{"compound": "intact Si-O bond near the HfO2/Si interface on the (001) face", "system": "0.4 Å into the Si from interface 1, the upper (001) face of Si against HfO2, total charge 0, reaction: Si-O + H2O → Si-OH + H-O", "method": "r²SCAN + transition-state theory with a kT/h prefactor", "remark": "one path at one site in one model; the bonds that change differ from those named; not checked against measurements", "log₁₀ of the forward reaction rate (s⁻¹) including zero-point energy at 125 °C": -4.9, "log₁₀ of the forward reaction rate (s⁻¹) including zero-point energy at 400 °C": 2.6, "log10(k_rev/s⁻¹) with zero-point energy correction at 125 °C": 3.5, "log10(k_rev/s⁻¹) with zero-point energy correction at 400 °C": 7.6}
{"compound": "Q³ α-cristobalite SiO2(101) surface (4.9 SiOH nm⁻²)", "system": "band of the O-H stretch of hydrogen-bonded OH bonded to Si (the lower in wavenumber of 2 such; one mode per cell) at the reacting site after the step Sn-O-H* + HfCl4 → Sn-O-HfCl3* + HCl (earlier: SnCl4 binds at O-H and loses Cl as HCl, then H2O replaces the grafted group's Cl with OH, releasing HCl (three times)), 1.6 nm² cell", "method": "r²SCAN+rVV10", "remark": "such values missed their lab check in r2SCAN+rVV10; the product may have lower forms", "harm. freq. [cm⁻¹]": 3586, "harmonic wavenumber ν̃ of the deuterated analogue (D instead of H) [cm⁻¹]": 2615}